DFT results

Y(0001)–LaOBr(001) interface / r2SCAN+rVV10 / spacing: 2.41 Å
amorphous HfO$_{2}$ with a Ba$_{3}$Ir overlayer / r2SCAN meta-GGA (remark: a learned potential made the glass) / work function of the parted electrode: 2.310 eV
YRh/α-Ga$_{2}$O$_{3}$(0001) metal-semiconductor junction / r2SCAN with HSE06 band edges (remark: this method failed its lab check) / electron barrier: 0.30 eV / hole barrier: 4.32 eV
amorphous ZrO$_{2}$ with a crystalline Mo$_{3}$HfC$_{4}$ overlayer, with 2 interfacial O atoms per nm² / r2SCAN with HSE06 band edges (remark: a learned potential made the glass; doubtful) / hole barrier: 4.005 eV
I4/mmm MoSi2(110) on P-3m1 NiTe2(0001) / r2SCAN+rVV10 / work of separation: 1.33 J/m² / shortest distance across: 2.72 Å / contact potential: -0.55 eV
Hf$_{3}$AlN(010)/ZnPdF$_{6}$(0001) interface / r2SCAN+rVV10 with HSE06 band edges (remark: this method failed a lab check: a barrier's change between two metals on one substrate) / electron barrier: 0.29 eV / hole barrier: 3.62 eV
Cu(100)/Sr$_{2}$ZnN$_{2}$(001) interface / r2SCAN+rVV10 with HSE06 band edges (remark: this method failed a lab check: a barrier's change between two metals on one substrate) / electron barrier: 0.55 eV / hole barrier: 1.07 eV
P-421m AgYTe2(101) on I41/a BaMoO4(101) / r2SCAN+rVV10 with HSE06 band edges / valence offset (film less substrate): 2.69 eV / conduction offset (film less substrate): -1.40 eV
junction between CdSe$_{0.125}$S$_{0.875}$ and Cd$_{0.5}$Hg$_{0.5}$S, (001) orientation, at the in-plane lattice constant of ZnSe$_{0.5}$Te$_{0.5}$ / HSE06 + SOC / electron barrier from the first layer into the second: -0.568 eV / hole barrier from the first layer into the second: -0.239 eV / calculated first layer's gap: 1.964 eV / calculated second layer's gap: 1.157 eV
MgO(100)/BaO(100) interface / r2SCAN+rVV10 / work of separation: 0.47 J/m² / shortest distance across: 2.13 Å / interface dipole: 1.06 eV
R-3c AlF3(01-12) on Pnma Ca2Sn(100) / r2SCAN+rVV10 with HSE06 band edges / valence offset (film less substrate): -10.120 eV / conduction offset (film less substrate): 0.25 eV
NbTe$_{2}$(20-1)/SnS$_{2}$(0001) interface / r2SCAN+rVV10 / shortest distance across: 3.71 Å / interface dipole: -0.22 eV
P63/mmc WB2(0001) on P21/c Ca3WO6(010) / r2SCAN+rVV10 / shortest distance across: 1.91 Å / interface dipole: 1.69 eV
AlWO$_{4}$(20-1)/CdSnP$_{2}$(101) interface / r2SCAN+rVV10 / work of separation: 0.55 J/m² / shortest distance across: 1.74 Å / interface dipole: 0.49 eV
AlN(10-10)/BaAu$_{2}$O$_{4}$(100) interface / r2SCAN+rVV10 / work of separation: 2.54 J/m² / shortest distance across: 1.72 Å / interface dipole: -0.63 eV
Ni2Si on Si(110), with segregated Zr / r2SCAN meta-GGA / interface energy: 0.61 J/m²
crystalline YZrN2 on amorphous Al2O3 with 7 O/nm² between them / r2SCAN meta-GGA (remark: a learned potential made the glass) / work function of the parted electrode: 4.576 eV
Ge(100)/Na$_{4}$OI$_{2}$(001) interface / r2SCAN+rVV10 / work of separation: 0.34 J/m² / shortest distance across: 2.93 Å / interface dipole: 0.94 eV
TaSi$_{2}$(10-11)/SrSi$_{6}$N$_{8}$(010) interface / r2SCAN+rVV10 (remark: this method failed a lab check: work of separation) / work of separation: 2.16 J/m²
I-42m Ag2ZnSnS4(001) on I41/a AgTcO4(001) / r2SCAN+rVV10 / work of separation: 0.52 J/m² / shortest distance across: 2.39 Å / interface dipole: -0.78 eV
substitutional Ge on the Si site at the C49-TiSi$_{2}$(010)/Si(001) interface, 1.69 × 10¹⁴ atoms per square centimeter / HSE06 hybrid DFT (remark: an idealized interface; the same calculation in r2SCAN failed its lab check) / electron barrier: 0.54 eV / hole barrier: 0.61 eV
Cu(001)–BaO(001) interface / r2SCAN+rVV10 (remark: this method failed a lab check: a work of adhesion's change between two substrates) / work of separation: 0.88 J/m² / work of adhesion (at most twice the metal's surface energy): 0.88 J/m² / contact angle: 124 degrees
junction between In$_{0.9375}$Al$_{0.0625}$As$_{0.5}$P$_{0.25}$Sb$_{0.25}$ and InAs$_{0.0625}$P$_{0.6875}$Sb$_{0.25}$, (001) orientation, at the in-plane lattice constant of InAs / HSE06 + SOC / electron barrier from the first layer into the second: 0.153 eV / hole barrier from the first layer into the second: 0.131 eV / calculated first layer's gap: 0.338 eV / calculated second layer's gap: 0.622 eV
junction between GaSb and In$_{0.375}$Al$_{0.25}$Ga$_{0.375}$As$_{0.25}$Sb$_{0.75}$, (001) orientation, at the in-plane lattice constant of InAs$_{0.875}$P$_{0.125}$ / HSE06 + SOC / hole barrier from the first layer into the second: 0.166 eV / calculated first layer's gap: 0.627 eV
amorphous HfO$_{2}$ with a CaPd overlayer / r2SCAN with HSE06 band edges (remark: a learned potential made the glass; doubtful) / hole barrier: 4.544 eV
ZrMo$_{2}$(111)/PbO(100) interface / r2SCAN+rVV10 / shortest distance across: 2.03 Å / interface dipole: 0.39 eV
CuAlS$_{2}$(110) deposited on HgCdTe$_{2}$(112) [zincblende (110)] / r2SCAN+rVV10 with HSE06 band edges / valence offset (film less substrate): -0.67 eV / conduction offset (film less substrate): 2.03 eV
LaOCl(001)/RuAl(100) interface / r2SCAN+rVV10 (remark: an idealized interface; this method failed its lab check) / inverse interface capacitance with frozen ions: -2.8 m²/F / added equivalent oxide thickness with frozen ions: -1.0 Å
2D heterostructure phosphorene/PtSeTe / r2SCAN+rVV10 with HSE06 band edges / electron barrier from the lower sheet into the upper: -0.041 eV
La replacing Ti at the interface between C49-TiSi$_{2}$(021) and Si(110), 1.19 × 10¹⁴ atoms per square centimeter / r2SCAN meta-GGA (remark: the contact is strongly strained; an idealized interface; this method failed its lab check) / energy relative to the main interface site (in place of Si, in the interior of Si): 4.41 eV / energy relative to the main interface site (in place of Ti, in the third atomic layer of C49-TiSi2): 0.00 eV / energy relative to the main interface site (in place of Ti, in the interior of C49-TiSi2): 3.31 eV
2D heterostructure HfSSe/CdI$_{2}$ / r2SCAN+rVV10 with HSE06 band edges / electron barrier from the lower sheet into the upper: -1.224 eV
NdSF(001)/AgAuF$_{4}$(100) interface / r2SCAN+rVV10 / work of separation: 1.58 J/m² / shortest distance across: 2.18 Å / interface dipole: -0.86 eV